Computed values

Compound, Symmetry, System, Functional, Remark, Result
TaNb₃B₂C₂, Cm, -, r²SCAN, doubtful: the cell and its end members may not have kept one structure, energy of mixing from TaNb3B4 and TaNb3C4 in the Cm structure 402.6 meV/atom
Sr₄Pd₄SbAs₃, Imm2, -, HSE06, doubtful, density of states within about 0.4 eV of the Fermi level 0.390 states/eV per atom
MgInAlS4, I-4, -, PBEsol, -, elastic constant C44 28.16 GPa; highest zone-centre vibration of the computed cell 445.7 cm⁻¹; Poisson's ratio (Hill average) 0.290; longitudinal speed of sound in a polycrystal 4.424 km/s; transverse speed of sound in a polycrystal 2.406 km/s; elastic Debye temperature 278.9 K
Zr3N4, R-3m, +0.8% biaxial strain in the (0001) plane, r²SCAN, -, "energy relative to the unstrained cell 2.155 meV/atom; mean in-plane stress, positive in tension 3.671 GPa"
SrCaAg₂Ni₂Si₄, C222, -, mBEEF, -, calculated band gap 0.00 eV
NaCdP, P6₃/mmc, -, PBEsol+D3(BJ), doubtful: it relaxed to a cell whose proportions differ from the given one's by over 8%, mean electron effective mass 0.06 m_e
Bi₂SSe₂, R3̄m, -, rVV10, -, lowest optical phonon at the zone centre (negative if imaginary) 38.48 cm⁻¹; mean lattice thermal conductivity at 300 K 2.171 W/(m K); lattice thermal conductivity across the c axis at 300 K 2.712 W/(m K); lattice thermal conductivity along the c axis at 300 K 1.090 W/(m K); mean lattice thermal conductivity at 300 K with a single isotope of each element 2.180 W/(m K)
RhCu5, R32, -, PET-OMAD-S (machine-learned potential), -, volume 11.8 Å³/atom
Al₂B, R3̄m, -, HSE06, doubtful: it includes the strain energy of another functional's geometry, formation energy 0.02 eV/atom
GaY₂Ag, Fm3̄m, -, r²SCAN, -, elastic constant C44 41.89 GPa; Poisson's ratio (Hill average) 0.286; longitudinal speed of sound in a polycrystal 4.388 km/s; transverse speed of sound in a polycrystal 2.404 km/s; elastic Debye temperature 278.9 K
Sc₂HfAlC, P4/mmm, -, PBEsol, -, lowest optical phonon at the zone centre (negative if imaginary) 160.4 cm⁻¹; resistivity from phonons at 300 K (in the basal plane) 26.08 μΩ cm; resistivity from phonons at 300 K (along c) 20.43 μΩ cm; electron-phonon coupling constant λ 0.203; electrons' mean free path at 300 K 8.889 nm
SnHfSSe₃, P3m1, -, rVV10, without LO-TO splitting, highest zone-center phonon frequency 300 cm-1